DFT results

Task: estimate the PBEsol ΔSCF on r2SCAN+rVV10 geometries result for a surface Ge atom (bonded to 3 Ge, and to S of the adsorbate; 0.5 Å below the adsorbate-free surface's top heavy atom) beside the adsorbed product of the step H2S → SH* + H* (H2S dissociates at a bond to H) on clean Ge(100)-p(2×2) surface with asymmetric dimers (coverage = 0.78/nm2) (remark: its lab check passed, but had no case like this; a 3p hole stands in for the 3d one; the product may have lower forms).
Answer: Ge 3d5/2 core ionization energy (relative to the vacuum level of the surface with no adsorbate, calibrated using one experimental peak) 34.02 eV and Ge 3d5/2 BE shift from the substrate signal 0.20 eV